Computed values

1. low-density amorphous structure of InGaZnO<sub>4</sub> at 4.75 grams per cubic centimetre, O atom (bonded to 1 In and 2 Ga at 1.81 to 2.18 Å), quenched structure 8, no defects: r2SCAN (remark: such values missed their lab check; a learned potential made the glass) ¹⁷O quadrupolar coupling constant C_Q 5.84 MHz, quadrupolar asymmetry 0.54